Calculated properties

At the r²SCAN level, Ni6Pd2N (space group Fm-3m) shows a Curie temperature of 273 K, a mean field temperature of 371 K, a Curie Weiss temperature of 270 K and a magnon bandwidth of 1060 meV.